Calculated properties

Q: What does r²SCAN+rVV10 with HSE06 band edges give for a Sb monovacancy (V$_{Sb}$) in SbAsSe$_3$ (Pnma, no. 62) (growth conditions giving the lowest defect formation energy) (remark: further charges may be stable)?
A: The ΔH$_f$ (E$_F$ = E$_{VBM}$ + E$_g$/2) is 0.48 eV.

Task: estimate the HSE06 result for the (011) facet of wilhelmkleinite (ZnFe$_2$(AsO$_4$)$_2$(OH)$_2$) (terminated by 0.5 H (out of OH) over half a plane of O, half a plane of Zn, half a plane of O, OH$_{0.5}$ (out of OH), FeO, H, O, O, As, O, O, O, Fe and O, from the bulk band edges).
Answer: ionisation energy 8.03 eV